Computed values

OFR2 predicts that Heusler HfPd<sub>2</sub>Sn (Fm-3m) has a density of states within about 0.2 eV of the Fermi energy of 0.403 states/eV per atom and a mean Fermi velocity ⟨v<sub>F</sub>⟩ of 5.334 10⁵ m/s.
HSE06 gives an IrCu<sub>3</sub>(11-20) slab (R-3m) (3.9 Å film) (remark: doubtful) a density of states within about 0.2 eV of the Fermi energy of 0.552 states/eV per atom.
PBEsol gives a (100) film of SrPdAuAs2 (about 9 Å thick (on the ordered crystal's own axes), with Cu for the outermost Au) a density of states within about 0.2 eV of the Fermi energy of 0.405 states/eV per atom.
LDA predicts that a (100)-oriented film of Ru<sub>4</sub>Ir<sub>4</sub>Co (about 8 Å thick (on the ordered crystal's own axes), with Cu for the outermost Ir) has a density of states within about 0.2 eV of the Fermi energy of 1.285 states/eV per atom, a spin polarization near E<sub>F</sub> of -12.32 % and a highest spin magnetic moment among all atomic sites of 0.887 μB.
r²SCAN gives a MgAg<sub>3</sub>Ga<sub>3</sub>(10-11) slab (R-3m) (12.6 Å film) (remark: doubtful) a density of states within about 0.2 eV of the Fermi energy of 0.265 states/eV per atom.
r²SCAN predicts that a (010)-oriented film of Hf<sub>3</sub>Pd<sub>2</sub>NiGaAl<sub>2</sub> (about 12 Å thick ({10-10} on the underlying hexagonal axes)) has a density of states within about 0.2 eV of the Fermi energy of 0.555 states/eV per atom.
r²SCAN gives the (100) surface of ThRh2B2C (I4/mmm) (3.8 Å film) (remark: doubtful) a density of states within about 0.2 eV of the Fermi energy of 0.366 states/eV per atom.
HSEsol gives a two-dimensional structure of Ni<sub>5</sub>SiSe<sub>2</sub> (I4/mmm) (3 layers) a density of states within about 0.2 eV of the Fermi energy of 0.384 states/eV per atom.
PBEsol gives a V<sub>7</sub>Cr(100) slab (I4/mmm) (10.4 Å film) a density of states within about 0.2 eV of the Fermi energy of 1.503 states/eV per atom.
HSE06 gives BaAuSn (P63/mmc) a density of states within about 0.2 eV of the Fermi energy of 0.855 states/eV per atom.
TASK predicts that an In<sub>2</sub>Ga<sub>2</sub>PSb<sub>3</sub>(11-20) slab (R-3m) (9.9 Å film) (remark: doubtful) has a density of states within about 0.2 eV of the Fermi energy of 0.349 states/eV per atom.
HISS+SOC predicts that a La<sub>3</sub>Al<sub>4</sub>Ge<sub>2</sub>(010) slab (C2/m) (4.3 Å film) has a density of states within about 0.2 eV of the Fermi energy of 0.430 states/eV per atom.
PBEsol predicts that a (10-10)-oriented film of RuCoCu (about 9 Å thick, with Ni for the outermost Cu) has a density of states within about 0.2 eV of the Fermi energy of 1.339 states/eV per atom, a spin polarization near E<sub>F</sub> of -2.43 % and a highest spin magnetic moment among all atomic sites of 1.708 μB.
r2SCAN+D3(BJ) gives a SrZn<sub>2</sub>AlSi(100) slab (I4mm) (6.4 Å film) (remark: doubtful) a density of states within about 0.2 eV of the Fermi energy of 0.429 states/eV per atom.
HSE06 gives a Ti<sub>2</sub>CoCu(110) slab (Fm-3m) (4.2 Å film) a density of states within about 0.2 eV of the Fermi energy of 0.644 states/eV per atom.
PBEsol+SOC predicts that a CaMnSb<sub>2</sub>(101) slab (P4/nmm) (7.9 Å film) (remark: not the ground state) has a density of states within about 0.2 eV of the Fermi energy of 0.579 states/eV per atom, a highest spin magnetic moment among all atomic sites of 2.453 μB and a largest magnitude of the atomic orbital moment μ<sub>L</sub> of 0.029 μB.